First-principles data

transition-state theory on HSE06-D3(BJ)//r2SCAN+rVV10 predicts that MoO2Cl2 adsorbed on a full inhibitor layer of acetic acid (bound by AcOH + OH* → C2H3O2* + H2O; 3.4 per nm²) on amorphous SiO₂ with 4.1 OH per 100 Å² of surface (1.45 nm² slab cell, gas phase at 10 Pa) (remark: not checked against measurements; one patch of a glass that a learned potential made; the slab has a lower form; with estimated vibrations) has a log10 of the equilibrium fractional coverage by the intact molecule, ignoring reactions (400 °C) of -7.9.
transition-state theory on optB88-vdW//r2SCAN+rVV10 predicts that butanethiol adsorbed on Si(100)-(2×1) with two H per dimer, one on each dimer atom (simulation cell cross-section 1.18 nm²) (remark: not checked against measurements) has a log10 of the rate constant of molecular desorption in s⁻¹ (150 °C) of 11.8 and a log10 of the rate constant of molecular desorption in s⁻¹ (250 °C) of 12.7.
CCSD(T)//ωB97X-D3(BJ) gives CHF₂⁻ formation through loss of neutral CH₂ in DEA to gaseous CHF₂CH₂ (parent molecule: 2,2-difluoroethyl radical) (remark: not checked against measurements) a thermochemical threshold energy at 0 K of 3.66 eV.
r2SCAN on r2SCAN+rVV10 geometries predicts that the reaction C=C + HF → C(F)-CH of one molecule with one C=C bond in amorphous hydrogenated carbon (a-C:H) containing 36 at.% hydrogen (C₉₆H₅₄ model) (search over bonds of this kind, lowest result) (remark: the same calculation in r2SCAN+rVV10 missed its lab check on reaction energies; the glass is a bond-switching model) has a reaction energy (from the free gas and the empty glass, negative if favourable) of -1.18 eV.
LAK on r2SCAN geometries gives an O atom (bonded to 4 In; 2.61 Å from the defect) at an O vacancy holding two H (charge 0; as two H on metals; the missing O was bonded to 4 In; nearest metals In at 2.1 Å, In at 2.2 Å, In at 2.3 Å, In at 2.3 Å and In at 3.4 Å) in a-InGaZnO (In:Ga:Zn = 10:1:1) (remark: such values missed their lab check; a learned potential made the glass; the sign means little, as η is near 1) a quadrupole coupling C_Q of ¹⁷O of -2.17 MHz.
LAK + Boltzmann transport with a constant mean free path gives cubic CsTe₂O₆ in Fd3̄m (structure optimized with r2SCAN) (remark: the same calculation in r2SCAN missed its lab check; its Fermi surface is small, so slight doping could change this greatly; the mean Hall coefficient's sign depends on the scattering that is assumed) an ordinary weak-field Hall coefficient at 295 K (negative if electron-like) of 50.8 ×10⁻¹⁰ m³/C.
scalar-relativistic r2SCAN predicts that the As + Nb system (two neutral atoms in free space) (lowest electronic state found, interaction energy divided by the bare nuclear Coulomb repulsion) (remark: not checked against measurements) has a screening function (2.2 Å apart) of -0.000362.
ωB97M-V//ωB97X-D3(BJ) gives gaseous BaI (name: barium monoiodide) a Ba 6s share of the orbital emptied by vertical ionization of 87 %, a share of the orbital emptied by vertical ionization that lies outside the free atoms' occupied shells of 10 % and a root-mean-square radius of the orbital emptied by vertical ionization of 2.7 Å.
rev-vdW-DF2//r2SCAN+rVV10 gives the reaction O-[C3H9Si]* + WCl5 → O-WCl4* + [C3H9Si]Cl at a full inhibitor layer of (dimethylamino)trimethylsilane (bound by SiMe3(NMe2) + H* → SiC3H9* + C2H7N; 2.7 per nm²) on amorphous Al₂O₃ with 7.2 OH per 100 Å² of surface (simulation cell cross-section 1.11 nm²) (remark: not checked against measurements; one patch of a glass that a learned potential made; the slab has a lower form) a transition-state energy (relative to the separated reactants) of 0.72 eV, an activation barrier (from the adsorbed state) of 1.29 eV, a reaction energy (from the separated reactants to the adsorbed products) of -0.79 eV and a reaction energy (from the separated reactants to the separated products) of -0.61 eV.
RPBE//rev-vdW-DF2 predicts that TiBr₂ adsorbed on Al-terminated γ-TiAl(110) (remark: the same calculation in rev-vdW-DF2 missed its lab check; may include the slab's own magnetism) has a formation energy (against Ti(s), HBr(g) and H2(g)) of -3.40 eV.
HSE gives Mg on Si's site next to a vacancy of N in beta-Si3N4 in P63/m (charge -2, spin 1/2, on the N site with 3 Si at a mean 1.73 Å, about Cs symmetry, nucleus: N with 3 Si at 1.72 to 1.78 Å, 1.78 Å from the atom with the most spin, mean of 2 alike) a net p spin on the atom (in its PAW sphere) of 0.024 electrons.
r2SCAN-D4//ωB97X-D3(BJ) gives the IrS + S⁺ + 2e⁻ channel in the electron ionization of gas-phase IrS₂ (remark: not checked against measurements) a thermochemical threshold energy at 0 K of 14.80 eV.
HSE06-D3(BJ)//r2SCAN+rVV10 gives the reaction Sc* + AlCl3(g) → [1 Al in Sc's place]* + ScCl3(g) at a top Sc atom (originally bonded to 5 O) on Sc₂O₃ (bixbyite), (111) surface, no adsorbates (1.67 nm^2 surface supercell) (remark: not checked against measurements) a reaction energy of the conversion of 0.72 eV.
PBE0-D3(BJ)//ωB97X-D3(BJ) predicts that the ligand redistribution GaF₃(g) + Al(CH₃)₃(g) → Ga(CH₃)F₂(g) + Al(CH₃)₂F(g) (remark: not checked against measurements) has a reaction enthalpy at 298 K of -141.9 kJ/mol.
r2SCAN-D4//ωB97X-D3(BJ) gives the TiH + H⁺ + 2e⁻ channel in the electron ionization of gas-phase TiH₂ (remark: not checked against measurements) a thermochemical threshold energy at 0 K of 16.20 eV.
r2SCAN (VASP) gives Sn_P at the (111) intrinsic stacking fault in cubic GaP (gallium(III) phosphide) in F4̄3m (net charge -1 e) a Bader charge of Sn (on the site nearest the fault plane) of -0.1 e, a shortest Sn-Ga distance (on the site nearest the fault plane) of 2.506 Å, a displacement of Sn off its site (on the site nearest the fault plane) of 0.02 Å, a Bader charge of Sn (far from the fault) of -0.1 e, a shortest Sn-Ga distance (far from the fault) of 2.499 Å and a displacement of Sn off its site (far from the fault) of 0.00 Å.